DFT results

Crystal, Symmetry, System, Method, Result
BaMg2P2O8, P-3, under biaxial strain of -2% in the (0001) plane, HSE06, "calculated smallest direct gap 6.781 eV; energy relative to the unstrained cell 5.055 meV/atom; mean in-plane stress, positive in tension -2.421 GPa"
InAl3PAs3, Pmm2, -0.8% uniaxial strain along [001], HSE06, "calculated smallest direct gap 1.980 eV; energy relative to the unstrained cell 0.349 meV/atom; uniaxial stress, positive in tension -0.586 GPa"
InGa2TeSe2, P3m1, P = 1 GPa, HSE06+D3, calculated smallest direct gap 0.923 eV
Al6Se5S, P3m1, P = 0.5 GPa, HSE06+D3, calculated smallest direct gap 3.147 eV; hole mass (harmonic mean over directions) 0.513 m_e
Hg3Mg5S7Se, P3m1, -1% biaxial strain in the (0001) plane, PBEsol, calculated smallest direct gap 0.603 eV
C6HF2N3O6, C2, -, rVV10, calculated smallest direct gap 2.710 eV
AgBC4P4, P-43m, -, HSE03, calculated smallest direct gap 3.869 eV; median energy of the optical transitions 5.525 eV
B6PBi3Sb2, P3m1, -, HSE06, calculated smallest direct gap 0.462 eV
Pb4Sn3S7, Imm2, -1.5% uniaxial strain along [100], HSE12, "calculated smallest direct gap 0.306 eV; energy relative to the unstrained cell 2.716 meV/atom; uniaxial stress, positive in tension -1.657 GPa"
Y2SiCrO8, I-4, -, HSE06, calculated smallest direct gap 2.334 eV; hole mass (harmonic mean over directions) 3.763 m_e
Sn2BO3Br, P321, -, HSE06, calculated smallest direct gap 3.564 eV; shear modulus (Hill average) 16.45 GPa; Young's modulus (Hill average) 42.70 GPa; elastic constant C11 80.36 GPa; elastic constant C12 47.00 GPa; elastic constant C13 15.35 GPa
PbMg7S6Se2, P3m1, -, r²SCANh, calculated smallest direct gap 2.648 eV